Computed values

crystal & system & method & remark & surface energy γ [J/m2] \\
\hline
stage-1 LiC$_{6}$ (10-10) & 7.5-Å-thick slab & optB88-vdW & doubtful: it includes the strain energy of another functional's geometry & 3.89 \\